Calculated properties

HSE06 run on monoclinic Ba2LaHfO6 [C2/m], neutral Hf_i center, cell size N_atoms = 30 (remark: doubtful: the average over energy may be far from the value at the Fermi level itself, and can even change the other way) finished: near-Fermi-level density of states (DOS, window half-width ≈ 0.4 eV) = 0.086 states/eV per atom
TPSS run on orthorhombic Ta4W3Ir [Pmmm], Hf_Ta center (next to 8 W), 12.5% Hf-doped finished: near-Fermi-level density of states (DOS, window half-width ≈ 0.4 eV) = 0.559 states/eV per atom
HSE06 run on trigonal Mo3SnS6Se2 [P3m1], N_S center (site 2 of 6), 1 out of 18 finished: near-Fermi-level density of states (DOS, window half-width ≈ 0.4 eV) = 0.065 states/eV per atom
r2SCAN run on orthorhombic Nb2TiVO8 [Imm2], N_O center (site 1 of 4), 1 out of 24 finished: near-Fermi-level density of states (DOS, window half-width ≈ 0.4 eV) = 0.305 states/eV per atom, spin polarization near the Fermi level = 67.90 %, total spin moment ms of the cell = 7.998 μB, maximum site-projected spin moment = 1.841 μB
r2SCAN run on monoclinic Mg2Au4Sn [C2/m], neutral V_Sn center, cell size N_atoms = 42 finished: near-Fermi-level density of states (DOS, window half-width ≈ 0.4 eV) = 0.289 states/eV per atom
vdW-DF3-opt2 run on tetragonal Ca2Ru2O7 [I41/amd] finished: near-Fermi-level density of states (DOS, window half-width ≈ 0.4 eV) = 0.670 states/eV per atom
rev-vdW-DF2 run on YRh4Ga6 [P-6m2], Pt substituting for Rh (9-fold site), 1 in 12 finished: near-Fermi-level density of states (DOS, window half-width ≈ 0.4 eV) = 0.394 states/eV per atom
AM05 run on monoclinic AlInGaTe3 [C2/m] finished: near-Fermi-level density of states (DOS, window half-width ≈ 0.4 eV) = 0.383 states/eV per atom
r2SCAN run on trigonal Mg5Pd [P31m] finished: near-Fermi-level density of states (DOS, window half-width ≈ 0.4 eV) = 0.363 states/eV per atom
HISS run on PtNi2Sn4 [R-3m], neutral Pt-on-Sn antisite (10-fold site), 28-atom cell finished: near-Fermi-level density of states (DOS, window half-width ≈ 0.4 eV) = 0.300 states/eV per atom
r2SCAN+SOC run on Nb2VRh [P42/mmc], W substituting for V, 1 in 8 finished: near-Fermi-level density of states (DOS, window half-width ≈ 0.4 eV) = 0.950 states/eV per atom
HSE12s run on orthorhombic ordered Ge2.5Si4.5C [Pmm2] finished: near-Fermi-level density of states (DOS, window half-width ≈ 0.4 eV) = 0.012 states/eV per atom
r2SCAN run on tetragonal Rh3Cu [I4/mmm], neutral Cu_Rh center (site 1 of 2), cell size N_atoms = 32 finished: near-Fermi-level density of states (DOS, window half-width ≈ 0.4 eV) = 1.174 states/eV per atom
PBEsol run on tetragonal ordered Hf2Ge0.5Si0.5 [P4/mcc], vanadium dopant on a Hf site, 1 out of 16 finished: near-Fermi-level density of states (DOS, window half-width ≈ 0.4 eV) = 0.464 states/eV per atom
PBEsol run on rhombohedral ordered Hf1.5Zr0.5C [R-3m] finished: near-Fermi-level density of states (DOS, window half-width ≈ 0.4 eV) = 0.522 states/eV per atom
r2SCAN run on trigonal Y3IrAl3SnGe [P3], neutral V_Al center, cell size N_atoms = 27 finished: near-Fermi-level density of states (DOS, window half-width ≈ 0.4 eV) = 0.319 states/eV per atom